{"compound": "alpha-Al2O3", "space_group": "R-3c", "system": "C on O's site next to interstitial Cu, charge +1, spin 1, about C1 symmetry, nucleus: Cu with 1 C at 1.89 Å, 5 O at 1.98 to 2.11 Å and 2 Al at 2.21 to 2.27 Å, part of the defect, 1.89 Å from the atom with the most spin", "method": "HSE", "remark": "transition-metal guests' couplings missed their lab check; the orbital term is left out, and may be large", "anisotropic part (A∥ − A_iso)/2 of the ⁶³Cu hyperfine interaction [MHz]": 111}